First-principles data

optB88-vdW predicts that Sr2PdPtSn6 (space group Amm2, orthorhombic) has a density of states within about 0.2 eV of the Fermi level of 0.368 states/eV per atom. SCAN predicts that Pt3Al (space group P-6m2) has a volume of 14.6 Å³ per atom. r²SCAN predicts that Hf3TiAl2C2 (space group P3m1) has a density of 8.628 g/cm³, a mean distance to the nearest neighbour of 2.400 Å, a lattice constant a of 3.218 Å, a lattice constant c of 14.19 Å and a mean distance from the Ti site to its 3 nearest neighbours of 2.154 Å. r²SCAN gives SnGe3STe3 (space group Pm, monoclinic) a volume of 28.1 Å³ per atom.